Calculated properties

We ran rev-vdW-DF2 on the reaction 1/2 [Cu(iPr-amd)]2(g) + 1/2 [Al(N(CH3)2)3]2(g) + 1/2 H2(g) → Cu(s) + Al(N(CH3)2)2(iPr-amd)(g) + HN(CH3)2(g) (iPr-amd: N,N'-diisopropylacetamidinate) (remark: this method missed its lab check, putting depositions too far uphill) and found that its reaction energy without zero-point or thermal corrections is -0.74 eV, its Gibbs free energy of reaction at 200 °C and 1 bar partial pressure of each gas is -1.38 eV, its Gibbs free energy of reaction at 300 °C and 1 bar partial pressure of each gas is -1.52 eV and its Gibbs free energy of reaction at 400 °C and 1 bar partial pressure of each gas is -1.66 eV.
We ran RPBE//rev-vdW-DF2 on the reaction Ru(dmbd)(CO)3* → Ru(CO)3* + dmbd* on Ru(10-15) precovered with 5.9 O per nm² (1.69 nm² cell, dmbd: 2,3-dimethylbutadiene) (remark: the layer rearranges into a higher form than its reference, and a lower one may exist; the search may have missed a lower arrangement of the layer; a lower path, on which other bonds change too, may exist; DFT didn't follow the whole path) and found that its transition-state energy relative to the adsorbed reactant is 0.87 eV and its Ea,app (from the gas-phase reactant) is 0.63 eV.
We ran RPBE on r²SCAN geometries on one impact of a neutral 5 eV H atom on pristine (-111) facet of m-HfO2 (impacting along the normal, in-plane distances 0.80 Å from O (1.2 Å below the top) and 1.59 Å from Hf (1.2 Å below the top), at 0 K, when the force on the projectile peaks) (remark: not checked against measurements; one trajectory, not a mean) and found that its potential energy referenced to the undisturbed surface and a distant projectile is 4.31 eV.
When Cl_i in a-In2O3 (at a site hosting a chloride anion at q = -1, Cl coordinated to two In (2.46 Å, 2.93 Å), EF = EC, ½Cl2 reference) is calculated with DD-PBE0 (remark: a learned potential made the glass; not checked against measurements; one site in one model; includes a lasting rearrangement of the glass), the formation energy at charge -1 is -0.30 eV.
We ran HSE06 on r²SCAN geometries on a Ga atom (bonded to 4 O; 3.87 Å from the defect) at interstitial H (charge -1; as H on metal; nearest metals Zn at 1.6 Å, Zn at 1.8 Å, Zn at 3.0 Å, Zn at 3.6 Å and Ga at 3.7 Å) in amorphous In-Ga-Zn oxide (In:Ga:Zn = 3:1:2) (remark: such values missed their lab check; a learned potential made the glass; usually not the lowest form at this charge; includes a lasting rearrangement of the glass) and found that its ⁷¹Ga quadrupolar coupling constant C_Q is 19.8 MHz.
When SiFCH3* decomposition to CH3* and SiF* over the Si-terminated (210) facet of HfSi (lattice parameters ordered b < c < a) is calculated with harmonic transition-state theory on r²SCAN+rVV10//rev-vdW-DF2 (remark: the same calculation in rev-vdW-DF2 missed its lab check on barriers), the log10 of the rate constant of the forward reaction in s⁻¹ at 200 °C is -1.8, the log10 of the rate constant of the forward reaction in s⁻¹ at 300 °C is 0.8, the log10 of the rate constant of the forward reaction in s⁻¹ at 400 °C is 2.6 and the log10 kb (s⁻¹ per site, unit coverages) at 300 °C is 10.2.
When the aqueous cleavage of the Si-Si bond of SiH(SiH3)2-SiH3 (a cluster model of silicon) by water (1 further explicit water, in pure water, direct path with no adduct) is calculated with LC-ωPBE-D3(BJ)/SMD//B3LYP-D4 (remark: this method missed its lab check; the change with temperature is unreliable; a structure keeps a stray imaginary mode), the log10 of the per-bond transition state theory rate in s⁻¹ at 80 °C in pure H2O is -14.4 and the log10 of the per-bond transition state theory rate in s⁻¹ at 160 °C in pure H2O is -10.6.
We ran rev-vdW-DF2 on SiHCl2 adsorbed on Si-terminated tetragonal MoSi2(112) precovered with 3.6 (Cp) per nm² (1.65 nm² cell) (remark: this method missed its lab check on clean surfaces; the layer rearranges into a higher form than its reference, and a lower one may exist; the search may have missed a lower arrangement of the layer) and found that its reaction energy to form it from the gases HCl, SiH4 and H2 is -1.55 eV.
When an O atom (bonded to 3 In and 1 Zn; 3.93 Å from the defect) at an O vacancy holding two H (charge +2; as one H on metal and a hydroxyl; the missing O was bonded to 3 In and 1 Zn; nearest metals Zn at 1.8 Å, In at 2.2 Å, In at 2.3 Å, In at 2.8 Å and In at 3.0 Å) in amorphous In-Zn-O with In:Zn = 1:1 is calculated with LAK on r²SCAN geometries (remark: such values missed their lab check; a learned potential made the glass), the ¹⁷O NMR quadrupolar coupling parameter C_Q is 2.36 MHz.
We ran r²SCAN on HSE06 geometries on Nb on Zr's site next to interstitial F in monoclinic ZrO2 (P21/c) (charge -1, spin 1/2, about C1 symmetry, nucleus: F with 3 Zr at 2.19 to 2.40 Å and 4 O at 2.29 to 2.45 Å, part of the defect, 3.31 Å from the atom with the most spin) (remark: in a test radical the isotropic part was over 25% off the all-electron value) and found that its isotropic ¹⁹F hyperfine coupling constant is -1.86 MHz and its anisotropic hf coupling A_aniso of ¹⁹F (A∥ = A_iso + 2A_aniso) is 2.80 MHz.
When CH2 adsorbed on Mo(110) precovered with 2.3 acac per nm² (1.75 nm² cell, acac: acetylacetonate) is calculated with r²SCAN+rVV10//rev-vdW-DF2 (remark: the same calculation in rev-vdW-DF2 missed its lab check on clean surfaces; the layer rearranges into a lower form than its reference; the clean surface's cell may differ in width), the adsorption energy penalty vs. the clean surface (positive = weaker binding) is 0.19 eV.
We ran r2SCAN on a substitutional C impurity at the O site next to a Li interstitial defect in low quartz (silicon dioxide) (total magnetic moment 1 μB for q = +2 and 2 μB for q = +1, metastable configuration at q = +1) (remark: one charge is never the lowest (negative U); the pair isn't bound at some charges; one vibration describes it poorly; from an extrapolated curve; such values missed their lab check) and found that its Huang-Rhys parameter for charge state +1, from the relaxed geometry of charge state +2 is 140.
We ran r²SCAN+rVV10 on the reaction B(C2H5)3(g) + NH2* → NH(B(C2H5)2)* + C2H6(g) (exchange with a surface group; the two bonds swap partners) at a surface Al atom on otherwise H-covered AlN(0001) (H on three top atoms in four, a neighbouring Al bears H, 1.00 nm² cell) (remark: not checked against measurements; the surface rearranged as it relaxed) and found that its overall reaction energy ΔE (isolated reactants → isolated products) is -1.42 eV, its ΔE (separated reactants → adsorbed products, before desorption) is -1.60 eV and its ΔE_des (gaseous product) is 0.18 eV.
When AlMe2(OiPr) adsorbed on GaN(0001), with OH on three in four of the top Ga atoms and H2O on the rest (coverage 0.95 per nm², reacted: AlC5H14O (with H from the surface, on O)) is calculated with HSE06-D3//r²SCAN+rVV10 (remark: not checked against measurements; the slab has an unscreened polarization field; counts from the monomer, though the vapour can be largely dimers; the surface is metastable, as it has a lower form; other products may be lower), the reactive adsorption energy E_ads vs. gas-phase adsorbate (more negative = stronger binding) is -2.24 eV.
When Al_Si near the SiO2/Al0.25Ga0.75N heterointerface on the polar faces (3.7 Å on the a-SiO2 side of interface 1, Al0.25Ga0.75N(0001) metal face, site bonded to 4 O atoms) is calculated with HSE06 (remark: one site in one model), the net spin moment, q = -1 is 0.00 μ_B, the minimum bond length at the Al atom (Al–O bond), charge state -1 is 1.667 Å and the q_IAO(Al), charge state -1 is 1.49 e.
We ran G0W0@ωB97X-D3(BJ)//ωB97X-D3(BJ) on gaseous RuEt (name: ethylruthenium) (remark: not checked against measurements; a species has a lower, rearranged form) and found that its binding energy of the occupied level numbered 7 from the HOMO, degenerate sets counted once is 12.1 eV, its binding energy of the occupied level numbered 8 from the HOMO, degenerate sets counted once is 12.4 eV, its binding energy of the occupied level numbered 9 from the HOMO, degenerate sets counted once is 14.0 eV, its binding energy of the occupied level numbered 10 from the HOMO, degenerate sets counted once is 14.7 eV, its binding energy of the occupied level numbered 11 from the HOMO, degenerate sets counted once is 19.3 eV and its binding energy of the occupied level numbered 12 from the HOMO, degenerate sets counted once is 23.2 eV.